Computed values

With LAK on r2SCAN geometries, we obtain for a Ga atom (bonded to 4 O; 3.04 Å from the defect) at interstitial H (charge +1; as a hydroxyl; nearest metals Ga at 2.3 Å, Ga at 2.4 Å, In at 2.6 Å, Ga at 3.0 Å and Ga at 3.0 Å) in amorphous InGaZnO4 (cooled at 3 K/ps) (remark: such values missed their lab check; a learned potential made the glass) a ⁷¹Ga QCC (C_Q) of -15.8 MHz.
With HSE06 on r2SCAN geometries, we obtain for a Ga atom (bonded to 4 O; 3.91 Å from the defect) at interstitial H (charge -1; as H on metal; nearest metals In at 1.9 Å, In at 1.9 Å, Ga at 2.7 Å, Ga at 2.8 Å and Ga at 3.3 Å) in amorphous In-Ga oxide (In:Ga = 1:2) (remark: such values missed their lab check; a learned potential made the glass; usually not the lowest form at this charge) a ⁷¹Ga QCC (C_Q) of 14.1 MHz.
With HSE06 on r2SCAN geometries, we obtain for a Ga atom (bonded to 4 O; 3.78 Å from the defect) (the lower in coupling of 2 such) at an O vacancy (charge 0; the missing O was bonded to 2 In and 1 Ga; nearest metals Ga at 1.4 Å, In at 1.8 Å, In at 2.3 Å, Zn at 2.7 Å and Zn at 3.4 Å) in a-InGaZnO (In:Ga:Zn = 4:2:3) (remark: such values missed their lab check; a learned potential made the glass) a ⁷¹Ga QCC (C_Q) of 11.3 MHz.
With HSE06 on r2SCAN geometries, we obtain for a Ga atom (bonded to 4 O; 3.89 Å from the defect) at an O vacancy (charge +2; the missing O was bonded to 2 Ga and 1 Zn; nearest metals Ga at 1.9 Å, Ga at 2.0 Å, Zn at 2.2 Å, Zn at 3.1 Å and Ga at 3.2 Å) in amorphous gallium-zinc oxide (1:1 Ga:Zn) (remark: such values missed their lab check; a learned potential made the glass) a ⁷¹Ga QCC (C_Q) of 12.8 MHz.
Calculations on a Ga atom (bonded to 4 O; 3.80 Å from the defect) at an O vacancy holding one H (charge +1; as H on metal; the missing O was bonded to 3 Ga; nearest metals Ga at 1.7 Å, Ga at 2.0 Å, Ga at 2.0 Å, Ga at 2.9 Å and Ga at 3.1 Å) in amorphous Ga2O3 with HSE06 on r2SCAN geometries (remark: such values missed their lab check; a learned potential made the glass; the sign means little, as η is near 1) yield a ⁷¹Ga QCC (C_Q) of -2.9 MHz.
With LAK on r2SCAN geometries, we obtain for a Ga atom (bonded to 4 O; 3.73 Å from the defect) at interstitial H (charge -1; as a hydroxyl; nearest metals Ga at 2.5 Å, Ga at 2.6 Å, Zn at 2.7 Å, Zn at 2.7 Å and Zn at 3.0 Å) in a-InGaZnO (In:Ga:Zn = 2:1:2) (remark: such values missed their lab check; a learned potential made the glass; it may ionize in a larger cell; metals trap two of the electrons, and in HSE06 such forms are almost never as stable as charge +1; includes a lasting rearrangement of the glass; the sign means little, as η is near 1) a ⁷¹Ga QCC (C_Q) of 12.2 MHz.
With r2SCAN meta-GGA, we obtain for a Ga atom (bonded to 4 O; 3.97 Å from the defect) at an O vacancy holding one H (charge -1; as H on metal; the missing O was bonded to 1 Ga and 3 Zn; nearest metals Ga at 1.7 Å, Zn at 2.0 Å, Zn at 2.7 Å, Zn at 3.1 Å and Zn at 3.2 Å) in a-InGaZnO (In:Ga:Zn = 1:3:6) (remark: such values missed their lab check; a learned potential made the glass; it may ionize in a larger cell; metals trap two of the electrons, and in HSE06 such forms are almost never as stable as charge +1) a ⁷¹Ga QCC (C_Q) of 20.6 MHz and a quadrupolar asymmetry parameter ηQ of 0.43.
Calculations on a Ga atom (neighbours O at 1.81, 1.88 and 1.96 Å; H at 1.57 Å; nearest metal Zn at 2.79 Å; 1.57 Å from the defect) at an O vacancy holding two H (charge 0; as two H on metals; the missing O was bonded to 1 In, 1 Ga and 2 Zn; nearest metals In at 1.9 Å, Zn at 2.4 Å, Zn at 2.4 Å, Ga at 2.7 Å and Zn at 3.4 Å) in a-InGaZnO (In:Ga:Zn = 1:1:2) with LAK on r2SCAN geometries (remark: such values missed their lab check; a learned potential made the glass; includes a lasting rearrangement of the glass) yield a ⁷¹Ga QCC (C_Q) of 28.3 MHz and a quadrupolar asymmetry parameter ηQ of 0.45.
Calculations on a Ga atom (bonded to 4 O at 1.82 to 1.85 Å) in amorphous In-Ga-Zn oxide (In:Ga:Zn = 1:3:2) (defect-free, quenched sample 4) with LAK on r2SCAN geometries (remark: such values missed their lab check; a learned potential made the glass) yield a ⁷¹Ga QCC (C_Q) of -11.7 MHz.
With HSE06 on r2SCAN geometries, we obtain for a Ga atom (bonded to 4 O; to 5 O without the defect; 2.31 Å from the defect) at an O vacancy holding one H (charge +1; as H on metal; the missing O was bonded to 3 Ga; nearest metals Ga at 1.9 Å, Ga at 2.3 Å, Ga at 2.3 Å, Zn at 2.5 Å and Ga at 3.4 Å) in a-InGaZnO (In:Ga:Zn = 1:2:1) (remark: such values missed their lab check; a learned potential made the glass) a ⁷¹Ga QCC (C_Q) of -21.1 MHz.
Calculations on a Ga atom (bonded to 4 O; 2.86 Å from the defect) at interstitial H (charge -1; as a hydroxyl; nearest metals Ga at 2.4 Å, In at 2.4 Å, In at 2.7 Å, Ga at 2.9 Å and In at 2.9 Å) in amorphous In-Ga-Zn oxide (In:Ga:Zn = 5:1:3) with LAK on r2SCAN geometries (remark: such values missed their lab check; a learned potential made the glass; the structure isn't a minimum in HSE06; metals trap two of the electrons, and in HSE06 such forms are almost never as stable as charge +1; includes a lasting rearrangement of the glass) yield a ⁷¹Ga QCC (C_Q) of -17.3 MHz.
With HSE06 on r2SCAN geometries, we obtain for a Ga atom (with a share of the trapped electrons; neighbours O at 1.88, 1.90 and 1.93 Å; nearest metal In at 2.69 Å; 1.7 Å from the defect) at an O vacancy holding one H (charge -1; as H on metal; the missing O was bonded to 1 In and 2 Ga; nearest metals Ga at 1.7 Å, Ga at 1.9 Å, In at 2.0 Å, In at 3.2 Å and Ga at 3.2 Å) in amorphous indium-gallium oxide (3:1 In:Ga) (remark: such values missed their lab check; a learned potential made the glass; it may ionize in a larger cell; metals trap two of the electrons, and in HSE06 such forms are almost never as stable as charge +1) a ⁷¹Ga QCC (C_Q) of -22.6 MHz and a quadrupolar asymmetry parameter ηQ of 0.40.
With LAK on r2SCAN geometries, we obtain for a Ga atom (bonded to 4 O; 2.46 Å from the defect) at interstitial H (charge +1; as a hydroxyl; nearest metals Ga at 2.5 Å, Ga at 2.5 Å, Ga at 2.7 Å, Ga at 2.8 Å and Ga at 3.1 Å) in amorphous indium-gallium oxide (1:5 In:Ga) (remark: such values missed their lab check; a learned potential made the glass) a ⁷¹Ga QCC (C_Q) of -16.7 MHz.
Calculations on a Ga atom (bonded to 6 O; 3.77 Å from the defect) at interstitial H (charge -1; as a hydroxyl; nearest metals Ga at 2.3 Å, In at 2.6 Å, Ga at 2.7 Å, In at 3.0 Å and Ga at 3.5 Å) in amorphous indium-gallium oxide (2:1 In:Ga) with r2SCAN meta-GGA (remark: such values missed their lab check; a learned potential made the glass; it may ionize in a larger cell; metals trap two of the electrons, and in HSE06 such forms are almost never as stable as charge +1; includes a lasting rearrangement of the glass) yield a ⁷¹Ga QCC (C_Q) of 9.3 MHz and a quadrupolar asymmetry parameter ηQ of 0.45.
Calculations on a Ga atom (with a share of the trapped electrons; neighbours O at 1.90, 1.98, 2.03 and 2.18 Å; nearest metal Ga at 2.53 Å; 1.55 Å from the defect) at an O vacancy holding one H (charge -1; as H on metal; the missing O was bonded to 3 Ga; nearest metals Ga at 1.4 Å, Ga at 1.6 Å, Ga at 2.2 Å, Ga at 3.4 Å and Zn at 3.4 Å) in amorphous gallium-zinc oxide (2:1 Ga:Zn) with HSE06 on r2SCAN geometries (remark: such values missed their lab check; a learned potential made the glass; metals trap two of the electrons, and in HSE06 such forms are almost never as stable as charge +1) yield a ⁷¹Ga QCC (C_Q) of -18.6 MHz and a quadrupolar asymmetry parameter ηQ of 0.49.
With LAK on r2SCAN geometries, we obtain for a Ga atom (bonded to 4 O at 1.80 to 1.91 Å) (the higher in coupling of 2 such) in amorphous In-Ga oxide (In:Ga = 1:1) (defect-free, quenched sample 1) (remark: such values missed their lab check; a learned potential made the glass) a ⁷¹Ga QCC (C_Q) of -16.9 MHz.